Computed values

crystal  space group  system  theory  N-O bond distance at the defect site [angstrom]  average Al–O bond length over 2 bonds to the defect Al [angstrom]
HZO  Pc  N_O–Al_Hf complex, polar orthorhombic phase, alternating Hf and Zr (001) planes, +1 charge state, 3-fold coordinated O site, C1 symmetry  PBEsol at r²SCAN's lattice  1.404  1.848